Calculated properties

* monoclinic PtCu2Ir2 [C2/m, #12]: hybrid DFT (HSE06) calculated bandgap energy 0.0 eV
* orthorhombic BiLi2Cs [Pmmn, #59]: rMS-RPBEl calculated bandgap energy 0.5 eV
* hexagonal Sr3As2P [P-62m, #189]: TM calculated bandgap energy 0.2 eV
* trigonal Rh9TiTa2 [P-3m1, #164]: r²SCAN+rVV10 calculated bandgap energy 0.0 eV
* tetragonal W2CdBaO8 [I-4m2, #119]: hybrid DFT (HSE06) calculated bandgap energy 4.7 eV
* monoclinic HgCd3SSe3 [Pm, #6]: hybrid DFT (HSE06) calculated bandgap energy 1.2 eV
* rhombohedral Al3MoSc2 [R-3m, #166]: PBEsol+DMFT calculated bandgap energy 0.0 eV
* monoclinic MoSi3C4 [Cm, #8]: DFT (PBEsol) calculated bandgap energy 0.0 eV
* triclinic Sn2CdMgP2As2 [P1, #1], +3% uniaxial strain along [100]: hybrid DFT (HSE06) calculated bandgap energy 1.1 eV
* orthorhombic Mg2BaSe2S [Imm2, #44]: DD-RSH-CAM calculated bandgap energy 3.1 eV
* trigonal Mg2CaAsSb [P3m1, #156]: WC calculated bandgap energy 1.0 eV
* monoclinic Sb2O3 [P21/c, #14], -3.6% biaxial strain in the (010) plane: HSE06+D3(BJ) (remark: doubtful: it relaxed to a cell whose proportions differ from the given one's by over 8%) calculated bandgap energy 3.2 eV [expt.: unstrained Sb2O3 (phase not stated): band gap 4.2 eV]
* triclinic AgInAu2Sr2 [P1, #1]: DFT (r2SCAN) calculated bandgap energy 0.0 eV
* cubic AlZnMgCa [F-43m, #216], at 1.5 GPa: r²SCAN+D4 calculated bandgap energy 0.0 eV
* B2PAs [I-42d]: GW (G0W0 from HSE06) calculated bandgap energy 2.1 eV
* monoclinic Sn3GeSe4 [Cm, #8], at 0.5 GPa: LC-ωPBE calculated bandgap energy 4.7 eV